gaseous isoprene, name: 2-methyl-1,3-butadiene
functional: ωB97M-V//ωB97X-D3(BJ)
carbon 2p content of the orbital vacated by vertical electron removal: 96 %
rms radius of the hole orbital for vertical ionization: 1.9 Å

gaseous ZnMe(dmp), name: (3-dimethylaminopropyl)(methyl)zinc
functional: ωB97M-V//ωB97X-D3(BJ)
carbon 2p content of the orbital vacated by vertical electron removal: 69 %
nitrogen 2p content of the orbital vacated by vertical electron removal: 9 %
hydrogen 1s content of the orbital vacated by vertical electron removal: 8 %
carbon 2s content of the orbital vacated by vertical electron removal: 5 %
rms radius of the hole orbital for vertical ionization: 2.0 Å

gaseous InF3(C2H4), name: (ethylene)trifluoroindium
functional: ωB97M-V//ωB97X-D3(BJ)
carbon 2p content of the orbital vacated by vertical electron removal: 65 %
fluorine 2p content of the orbital vacated by vertical electron removal: 31 %
rms radius of the hole orbital for vertical ionization: 2.0 Å

gaseous tBu, name: tert-butyl radical
functional: ωB97M-V//ωB97X-D3(BJ)
carbon 2p content of the orbital vacated by vertical electron removal: 72 %
hydrogen 1s content of the orbital vacated by vertical electron removal: 26 %
rms radius of the hole orbital for vertical ionization: 1.6 Å